Within LAK, CsHgBrCl2 in P21/m (remark: doubtful: it includes the strain energy of another functional's geometry) is found to have a ΔEf of -1.35 eV/atom.
Within RPA@r2SCAN, CaLaPdGa in F-43m is found to have a ΔEf of -0.56 eV/atom.
Ge2MoSi2Ta in C2/m was studied in PBEsol, where its ΔEf equals -0.37 eV/atom.
Within LDA, MoSe4Ta2Te2 in P3m1 (remark: doubtful: it includes the strain energy of another functional's geometry) is found to have a ΔEf of -0.60 eV/atom.
Within MS-PBEl, O4SnTi in I-4m2 is found to have a ΔEf of -2.27 eV/atom.
BaCa2O6Sr3 in C2/m was studied in r2SCAN, where its ΔEf equals -2.97 eV/atom.
P2Sb2SiSnZn2 in P1 was studied in PET-MAD-S 1.6 (machine-learned potential), where its ΔEf equals -0.16 eV/atom.
GeV5 in Cmmm was studied in SCAN+rVV10 (remark: doubtful: it includes the strain energy of another functional's geometry), where its ΔEf equals -0.25 eV/atom.
When BaWO4 (tetragonal, I41/a) is measured, the formation enthalpy is -1634 kJ/mol. Within LAK, BaWO4 in I41/amd (remark: doubtful: it includes the strain energy of another functional's geometry) is found to have a ΔEf of -2.92 eV/atom.
Within PBEsol, PbInN in P4/nmm is found to have a ΔEf of 0.47 eV/atom.
CNTi2W2 in Imm2 was studied in HSE06, where its ΔEf equals -0.56 eV/atom.
Within r2SCAN+SOC, WPt in P-1 is found to have a ΔEf of -0.14 eV/atom.
Within PBEsol, AsCl3Sr3 in Pm-3m is found to have a ΔEf of -2.07 eV/atom.
stannite CdCu2Se4Sn in I-42m was studied in LDA, where its ΔEf equals -0.33 eV/atom.
Within HSE06, BaPdO3 in P63mc is found to have a ΔEf of -1.46 eV/atom.
Within PET-OMat-S (machine-learned potential), Ca2IrZnC in P4/mmm is found to have a ΔEf of -0.29 eV/atom.